Calculated properties

Compound  Space group  System  Method  Remark  Substitution energy E<sub>sub</sub> [eV]
Pt<sub>3</sub>SSe<sub>3</sub>Te<sub>2</sub>  P3m1, no. 156  bismuth-for-selenium substitution (site 3 of 3), 1/12 substitution  PBE+D3(BJ)  -  0.35
Ag<sub>3</sub>AsO<sub>4</sub>  P-43n, no. 218  germanium-for-arsenic substitution, 1/4 substitution  PET-OMat-S (machine-learned potential)  -  -0.27
Ni2B  I4/mcm  N substituting for B, 1 in 8  r2SCAN  doubtful  3.01
zinc blende Si<sub>0.5</sub>Ge<sub>0.5</sub>  -  antimony-for-silicon substitution, 1/16 substitution  PW91  doubtful: it includes the strain energy of another functional's geometry  1.03
wurtzite-stannite Cu2CdGeS4  Pmn21  Cl substituting for S (site 2 of 3), 1 in 16  PBE  -  0.52
CMoNTa  P-6m2, no. 187  chlorine-for-nitrogen substitution, 1/8 substitution  PBEsol  doubtful  1.16
B1 CTi  -  molybdenum-for-titanium substitution, 1/16 substitution  r2SCAN  -  1.43
Al2Se3  R3  P substituting for Se (site 2 of 4), 1 in 24  SevenNet-0 (machine-learned potential)  -  0.71
face-centered cubic Ni  -  manganese on a lattice site, 1/27 substitution  PET-OMat-S (machine-learned potential)  -  -0.44
ordered Ge<sub>1.5</sub>Si<sub>1.5</sub>N<sub>4</sub>  Pm, no. 6  carbon-for-nitrogen substitution (site 6 of 8), 1/16 substitution  MACE-MPA-0 (machine-learned potential)  -  2.71
C<sub>5</sub>GePb<sub>3</sub>Si<sub>3</sub>  P3m1, no. 156  bismuth-for-lead substitution (site 1 of 3), 1/9 substitution  PBE+D3(BJ)  doubtful: it includes the strain energy of another functional's geometry  0.80
rock-salt ZrC  Fm-3m  Y substituting for Zr, 1 in 16  PET-OMat-S (machine-learned potential)  -  1.74
B<sub>4</sub>CoFeNi<sub>2</sub>  Pm, no. 6  aluminum-for-iron substitution, 1/4 substitution  LDA  -  1.86
nevskite (BiSe)  P-3m1, no. 164  chlorine-for-selenium substitution (site 1 of 3), 1/18 substitution  SevenNet-0+D3(BJ) (machine-learned potential)  -  -0.60
InN<sub>6</sub>Sc<sub>5</sub>  P2/m, no. 10  carbon-for-nitrogen substitution (site 3 of 4), 1/12 substitution  MACE-MPA-0+D3(BJ) (machine-learned potential)  -  3.57
L12 Pd<sub>3</sub>Sc  -  silicon-for-palladium substitution, 1/24 substitution  PBEsol  doubtful  -1.32